Simulation summary

hydrogen-passivated Ge(100)-2×1 surface with one hydrogen atom on each dimer atom, etch step (*Ge)2(*GeH)Ge• + SF4(g) → (*Ge)2(*GeH)GeF + SF3(g) (the dangling bond taking F from SF4), cell area 1.28 nm²; r2SCAN+rVV10 (remark: a structure isn't fully relaxed); bond length d_Ge–F in the product for the bond formed in the reaction: 1.77 Å